Formula & Space group & Method & Remark & Volume [Å³/atom] \\
\hline
Ba$_2$SrTi$_3$O$_9$ & Pmm2 & rigid-ion Morse (force field) & doubtful & 12.6 \\